Simulation summary

With r2SCAN, we obtain for a defect pair of a nitrogen monovacancy and antisite oxygen on the nitrogen sublattice (V$_{N}$–O$_{N}$) in orthorhombic disilicon dinitride oxide in Cmc2$_{1}$, orthorhombic (remark: O_N–v_N(+4) can rearrange into a lower defect; O_N–v_N(+4) may not be converged; at or just beyond a band edge in HSE06) an ε(4+/2+) − E$_{v}$ of -0.91 eV. With r2SCAN with HSE06 band edges, we obtain for Sc vacancy in rock-salt ScN in Fm-3m (in the growth that favours it most) (remark: further charges may be stable) a defect formation energy at the valence band maximum (q = +3) of 6.43 eV, a defect formation energy at the valence band maximum (q = +2) of 7.02 eV, a defect formation energy at the valence band maximum (q = +1) of 7.59 eV and a defect formation energy at the valence band maximum (q = -3) of 7.16 eV. With r2SCAN+rVV10, we obtain for the monoclinic ZrTeSeS (100) surface in P2$_{1}$/m, monoclinic (outermost layer Se, subsurface S) a specific surface energy of 0.32 J m-2. Calculations on the monoclinic CeSrI$_{4}$ (010) surface in C2/c, monoclinic (outermost layer 2 I, subsurface Sr) with r2SCAN yield a work function φ of 3.17 eV. Calculations on arsenic at the germanium position (As$_{Ge}$) in monoclinic ordered GeSe$_{0.5}$S$_{0.5}$ in P2$_{1}$/m, monoclinic (2e position (0.11, 0.25, 0.37), grown under conditions most conducive to this defect) with r2SCAN+rVV10 with HSE06 band edges (remark: further charges may be stable) yield a formation energy (E$_{F}$ = E$_{g}$/2) of 1.07 eV. With r2SCAN with HSE06 band edges, we obtain for Ba on Zr's site in BaZr4(PO4)6 in R-3 (site 6c at 0 0 0.15) (remark: further charges may be stable) a ZPL of the conduction-band-to-defect transition (initial charge state -1) of 4.09 eV, a structural relaxation energy after a defect of charge -1 captures an electron of 1.48 eV, an average vibrational quantum for electron capture by a centre of charge -1 of 91 meV, a lower limit of the Huang-Rhys parameter for electron capture at q = -1 of 16.4, a classical activation energy for non-radiative electron capture by a centre of charge -1 of 1.15 eV and an emission peak energy for radiative electron capture in charge state -1 of 2.61 eV. Calculations on the RuNbSb half-Heusler (111) surface (outermost layer Nb, subsurface Ru, from the bulk band edges) with r2SCAN yield an E$_{vac}$ − E$_{VBM}$ of 3.67 eV. Calculations on a self-trapped hole in Cu3VTe3S in R3m with r2SCAN (remark: no self-trapped carrier was found) yield a self-trapping energy of 0.00 eV. Calculations on a sulfur monovacancy (V$_{S}$) in orthorhombic silicon disulfide in Ibam, orthorhombic with HSE06 yield an ε(1+/0) − E$_{v}$ of 0.05 eV, an E$_{c}$ − ε(1+/0) of 3.79 eV, an ε(0/1−) − E$_{v}$ of 3.60 eV and an E$_{c}$ − ε(0/1−) of 0.24 eV. With r2SCAN, we obtain for the (001) surface of alpha-ZrSi in Pnma (ending in ZrSi over ZrSi) a specific surface energy of 1.89 J m-2. Calculations on the orthorhombic ordered CdTe$_{0.75}$Se$_{0.25}$ (010) surface in Pmm2, orthorhombic (outermost layer CdTe, subsurface CdSe, from the bulk band edges) with HSE06 yield an E$_{vac}$ − E$_{VBM}$ of 5.80 eV. Calculations on a random alloy of Cu2Si0.5Ge0.5Se3 in Cc with HSE06 yield a theoretical band-gap energy of 0.82 eV. With r2SCAN with HSE06 band edges, we obtain for silicon at the antimony position (Si$_{Sb}$) in 6H-perovskite MgBa$_{3}$Sb$_{2}$O$_{9}$ (at the chemical potential limit most favorable to the defect) (remark: further charges may be stable) a formation energy (E$_{F}$ = E$_{g}$/2) of 1.52 eV. Calculations on aluminum at the zinc position (Al$_{Zn}$) in trigonal ordered Mg$_{0.2}$Zn$_{0.8}$S in P3m1, trigonal (1b site (1/3, 2/3, 0.7)) with HSE06 yield an ε(1+/0) − E$_{v}$ of 3.40 eV and an E$_{c}$ − ε(1+/0) of 0.05 eV. Calculations on the rhombohedral Ni$_{3}$Co (10$\bar{1}$4) surface in R$\bar{3}$m, rhombohedral (outermost layer Ni3Co, subsurface Ni3Co) with r2SCAN yield a work function φ of 4.93 eV. With r2SCAN, we obtain for the (100) surface of LaIr2GaP in P4/nmm (ending in LaIr2GaP over LaIr2GaP) a work function φ of 3.81 eV.